{"compound": "SiOCH, modeled as methylated amorphous SiO2 with 2.8 Si-CH3 and 1.4 OH per nm²", "system": "bis(ethylcyclopentadienyl)ruthenium adsorbed on a full inhibitor layer of 1,3-diisopropylimidazol-2-ylidene (bound by IiPr + H* → C9H17N2*; 0.7 per nm²), 1.45 nm² cell, gas at 10 Pa", "method": "transition-state theory on r2SCAN+rVV10", "remark": "not checked against measurements; one patch of a glass that a learned potential made; the slab may have a lower form; with estimated vibrations", "log10 of the equilibrium fractional coverage by the intact molecule, ignoring reactions (250 °C)": -7.0}